Calculated properties

orthorhombic Sc₄AlInN₆(010) (space group Cmmm), film 6.7 angstroms in thickness
functional: LDA (VWN)
remark: doubtful: it includes the strain energy of another functional's geometry
surface formation energy: 1.33 J/m²

TiCoSi (space group P-62m), (10-10) surface, 20.9 Å film
functional: LDA
remark: doubtful: it includes the strain energy of another functional's geometry
surface formation energy: 3.28 J/m²

trigonal PbSiC₂(112̄0) (space group P3m1), film 6.8 angstroms in thickness
functional: LDA
surface formation energy: 1.33 J/m²

InGaO3 (space group R-3), (0001) surface, 4.7 Å film
functional: MACE-MPA-0 (machine-learned potential)
surface formation energy: 1.26 J/m²

rutile WO₂(100), film 5.0 angstroms in thickness
functional: PET-OMAD-S (machine-learned potential)
surface formation energy: 1.80 J/m²

AlB2N3 (space group I-4m2), (100) surface, 5.4 Å film
functional: PW91
remark: doubtful: it includes the strain energy of another functional's geometry
surface formation energy: 0.51 J/m²

hexagonal BaCl₂(101̄0) (space group P6̄2m), film 13.9 angstroms in thickness
functional: PBEsol
surface formation energy: 0.29 J/m²

L12 Pd₃Fe(111) (space group Pm3̄m), film 11.0 angstroms in thickness
functional: PBE
remark: doubtful: it includes the strain energy of another functional's geometry
surface formation energy: 1.56 J/m²

Nb2CN (space group Imm2), (100) surface, 4.5 Å film
functional: r²SCAN
remark: doubtful: it includes the strain energy of another functional's geometry
surface formation energy: 2.91 J/m²

orthorhombic InSe(001) (space group Pnnm), film 6.2 angstroms in thickness
functional: PBEsol
surface formation energy: 0.55 J/m²

tetragonal NaScHgCd(110) (space group P4mm), film 7.4 angstroms in thickness
functional: PET-OMat-S (machine-learned potential)
surface formation energy: 0.60 J/m²

orthorhombic Al₂PAs(100) (space group Pmn2₁), film 5.9 angstroms in thickness
functional: LDA
remark: doubtful: it includes the strain energy of another functional's geometry
surface formation energy: 1.04 J/m²

rhombohedral MgZn₃O₄(112̄0) (space group R3̄m), film 7.6 angstroms in thickness
functional: PBE
surface formation energy: 1.56 J/m²

CuPt-ordered InAlP2 (space group R3m), (11-20) surface, 4.0 Å film
functional: AM05
remark: doubtful: it includes the strain energy of another functional's geometry
surface formation energy: 0.63 J/m²

GeSiCSn (space group P3m1), (11-20) surface, 3.7 Å film
functional: AM05
remark: doubtful: it includes the strain energy of another functional's geometry
surface formation energy: 0.84 J/m²

TiAl (space group P-6m2), (11-20) surface, 5.7 Å film
functional: MEAM (force field)
surface formation energy: 1.80 J/m²

monoclinic MgSnO₂(010) (space group P2₁/m), film 5.3 angstroms in thickness
functional: r²SCAN
remark: doubtful: it includes the strain energy of another functional's geometry
surface formation energy: 0.95 J/m²

orthorhombic YScInN₃(010) (space group Imm2), film 9.4 angstroms in thickness
functional: PET-OMat-S (machine-learned potential)
surface formation energy: 0.84 J/m²

half-Heusler TaFeSb (space group F-43m), (110) surface, 8.3 Å film
functional: PBEsol
surface formation energy: 2.31 J/m²

rock-salt AgCl (space group Fm-3m), (001) surface, 5.4 Å film
functional: SevenNet-l3i5 (machine-learned potential)
surface formation energy: 0.10 J/m²

zinc blende ZnSe(110), film 6.0 angstroms in thickness
functional: BLYP+D3(BJ)
surface formation energy: 0.78 J/m²
experiment: surface energy 0.6 J/m² ((110) face, fracture energy, fracture experiments)

orthorhombic YSc₃InN₅(010) (space group Imm2), film 4.6 angstroms in thickness
functional: PBEsol
surface formation energy: 1.06 J/m²

Mg3Zn3SSe5 (space group Cm), (010) surface, 6.2 Å film
functional: PET-MAD-S 1.6 (machine-learned potential)
surface formation energy: 0.51 J/m²

CdZnTe2 (space group R3m), (11-20) surface, 8.8 Å film
functional: PET-MAD-S 1.6 (machine-learned potential)
surface formation energy: 0.28 J/m²

orthorhombic Si₉C(100) (space group Imm2), film 7.3 angstroms in thickness
functional: LDA
remark: doubtful: it includes the strain energy of another functional's geometry
surface formation energy: 1.54 J/m²

orthorhombic Cd₂ZnTe₃(100) (space group Imm2), film 4.5 angstroms in thickness
functional: PBEsol
surface formation energy: 0.24 J/m²

tetragonal SrAuSi₃(100) (space group I4mm), film 8.9 angstroms in thickness
functional: SevenNet-l3i5 (machine-learned potential)
surface formation energy: 0.49 J/m²

rhombohedral CdHgS₂(112̄0) (space group R3m), film 4.1 angstroms in thickness
functional: PBE
remark: doubtful: it includes the strain energy of another functional's geometry
surface formation energy: 0.20 J/m²

tetragonal Al₅P₄As(100) (space group I4̄), film 17.6 angstroms in thickness
functional: revPBE
remark: doubtful: it includes the strain energy of another functional's geometry
surface formation energy: 1.37 J/m²

Heusler LuCu₂In(110), film 9.1 angstroms in thickness
functional: PBE+D3(BJ)
remark: doubtful: it includes the strain energy of another functional's geometry
surface formation energy: 1.75 J/m²

BaLa2Cl8 (space group C2/m), (100) surface, 4.2 Å film
functional: MACE-MPA-0 (machine-learned potential)
surface formation energy: 0.20 J/m²

NbMo (space group P2/m), (100) surface, 6.5 Å film
functional: PBEsol
surface formation energy: 3.21 J/m²